1. Ba(OH)F·H2O (space group Pmc2_1): r²SCAN+rVV10 formation energy -2.07 eV per atom